Calculated properties

Fe1 Mg2 O4 (Fddd, No. 70), neutral oxygen self-interstitial (O(i)), simulation box of 28 atoms
functional: MS1
average DOS within approximately ±0.4 eV of the Fermi level: 0.285 states/eV per atom
spin polarization ratio near the Fermi energy: 99.31 %
net magnetic moment of the simulation cell (spin only): 16 Bohr magnetons
highest spin magnetic moment among all atomic sites: 3.671 Bohr magnetons

Rh3 V1 (Pm-3m, No. 221), vanadium-site tin (Sn(V)), 1 in every 8 substituted
functional: r2SCAN+SOC
average DOS within approximately ±0.4 eV of the Fermi level: 0.687 states/eV per atom